DFT results

crystal  space group  system  functional  remark  result
Ta2Ni2GeSi  Pmc2_1, orthorhombic  -  MS-B86bl  -  N(E) within ~0.4 eV of E_F 0.551 states/eV per atom
Rh3GeBi2  Cm, monoclinic  Pb_Bi, 1 of 12 replaced  hybrid DFT (HSE06)  -  N(E) within ~0.4 eV of E_F 0.403 states/eV per atom
PtCu6Zn  P4/mmm, tetragonal  neutral v_Zn, periodic cell with 32 atoms  HSEsol  -  N(E) within ~0.4 eV of E_F 0.214 states/eV per atom
Ti3In  Pm-3n, cubic  neutral Ti_In, periodic cell with 32 atoms  HSE03  -  N(E) within ~0.4 eV of E_F 0.997 states/eV per atom
Fe3CoPd4Mn4Ni4  P2/m, monoclinic  -  DFT (r2SCAN)  -  N(E) within ~0.4 eV of E_F 0.755 states/eV per atom; spin polarisation in the vicinity of the Fermi level -41.08 %; maximum atom-resolved spin moment 3.507 μB
Sc6ZnIn  P4/mmm, tetragonal  -  r²SCAN+SOC  -  N(E) within ~0.4 eV of E_F 1.321 states/eV per atom
Pt2AuCu5  I4/mmm, tetragonal  -  hybrid DFT (HSE06)  -  N(E) within ~0.4 eV of E_F 0.243 states/eV per atom
Nb5AlSn2  C2/c, monoclinic  -  DFT (r2SCAN)  doubtful: the cells may differ in a second way, such as a distortion that only some of them made, so their differences needn't come from the stated change  N(E) within ~0.4 eV of E_F 0.586 states/eV per atom